First-principles data

We ran PBE0-D3(BJ)//ωB97X-D3(BJ) on the gas-phase dissociation InMe2(hfac) → InMe(hfac) + CH3 (hfac: hexafluoroacetylacetonato) (remark: not checked against measurements) and found that its dissociation energy at 0 K is 2.72 eV. When a Zn atom (bonded to 4 O; to 3 O without the defect; 3.50 Å from the defect) at an O vacancy (charge +2; the missing O was bonded to 2 Ga and 1 Zn; nearest metals Ga at 1.9 Å, Ga at 2.0 Å, Zn at 2.2 Å, Zn at 3.1 Å and Ga at 3.2 Å) in non-crystalline Ga-Zn oxide of metal composition Ga:Zn = 1:1 is calculated with HSE06 on r²SCAN geometries (remark: such values missed their lab check; a learned potential made the glass; the sign means little, as η is near 1), the QCC C_Q for Zn-67 is -33.3 MHz. We ran one-shot HSE06 on r²SCAN+rVV10 orbitals and geometries on the 6-cation-layer brookite TiO<sub>2</sub>(100) slab in vacuum (top and bottom surfaces each with 1 HCl added per 28 Å², Miller indices of the 9.2 × 5.4 × 5.1 Å cell) (remark: this method missed its lab check; sensitive to the arrangement of H; the k-mesh can miss a band edge) and found that its E<sub>vac</sub> − E<sub>VBM</sub>(bulk) averaged over both surfaces is 9.18 eV. We ran HSE06 ΔSCF on r²SCAN geometries on a Ga atom (neighbours O at 1.86, 1.88 and 1.90 Å; H at 1.58 Å; nearest metal Zn at 3.08 Å; 1.58 Å from the defect) at interstitial H (charge -1; as H on metal; nearest metals Ga at 1.6 Å, In at 2.5 Å, Zn at 3.3 Å, Zn at 3.3 Å and In at 3.3 Å) in amorphous oxide with a metal composition of In:Ga:Zn = 2:2:1 (remark: not checked against measurements; a learned potential made the glass; usually not the lowest form at this charge; without the cell's charged background, about 0.2 eV higher per unit of positive charge) and found that its Ga 2p chemical shift in binding energy, referenced to the average of all Ga sites in the defect-free film is -0.42 eV.